First-principles data

* HF2⁻ pathway for Si–O cleavage of the SiO_xN_y model cluster Si(NH2)3-OSiH3 in water, 3 additional explicit water molecules, 1 M etchant, associative mechanism: LC-ωPBE-D3(BJ)/SMD//B3LYP-D4 (remark: this method missed its lab check) Gibbs free energy of the product complex relative to the separated reactants at 25 °C -6.4 kJ mol⁻¹
* CH4 adsorbate on the (110) face of fluorinated rutile SnO2, 4.7 terminal F/nm² and 4.7 bridging F/nm², adsorbed without dissociation, 0.78/nm²: r²SCAN+rVV10 total Bader charge summed over the adsorbate atoms, net of nuclear charge 0.02 e, vacuum-level change caused by the adsorbate -0.09 eV